| compound | case | method | remark | isotropic ⁶⁹Ga hyperfine coupling (mean over 5 sites where that is Ga) [MHz] | isotropic ⁶⁹Ga hyperfine coupling (lowest of 5 sites where that is Ga) [MHz] | isotropic ⁶⁹Ga hyperfine coupling (highest of 5 sites where that is Ga) [MHz] | scatter (1σ) of the isotropic ⁶⁹Ga hyperfine coupling (over 5 sites where that is Ga) [MHz] |
|---|---|---|---|---|---|---|---|
| InGaZnO4 (amorphous, low density, 5.24 g/cm³) | metal with the most spin at an O vacancy holding one H (charge 0; with one electron trapped on metals) | HSE06 on r²SCAN geometries | not checked against measurements; a learned potential made the glass; this method's Ga and In couplings were 30 to 70% too small in two measured radicals; the isotropic part lacks core polarization; such forms are almost never the stable ones; most sites may ionize in a larger cell; some sites aren't minima in HSE06 | 1923 | 911 | 4183 | 1318 |